Simulation summary

crystal  symmetry  case  functional  result
Zr4SiC3  P63/mmc  (10-12) surface, ending in half a plane of Zr over C, Si, half a plane of Zr, ZrC, half a plane of Zr, Zr, 2 C, C, Si, Zr, half a plane of Zr and ZrC  r2SCAN  scalar surface stress ½ Tr f (positive if tensile) 2.9 N/m
ordered Mg₀.₂₅Zn₀.₇₅Se  I4̄2m  Se vacancy  DD-RSH-CAM  (2+/0) defect level above the top of the valence band 2.01 eV; (2+/0) defect level below the bottom of the conduction band 1.37 eV; (0/-) defect level above the top of the valence band 3.19 eV; (0/-) defect level below the bottom of the conduction band 0.20 eV; (-/2-) defect level above the top of the valence band 3.34 eV; (-/2-) defect level below the bottom of the conduction band 0.04 eV